Computed values

Crystal & Case & Method & E_strained − E_unstrained [meV atom⁻¹] & Uniaxial membrane stress (negative in compression) [N/m] \\
\hline
C2NbSb & 2D slab, +2.4% uniaxial strain in its plane, at right angles to a shortest lattice vector & SevenNet-0 (machine-learned potential) & 3.073 & 1.573 \\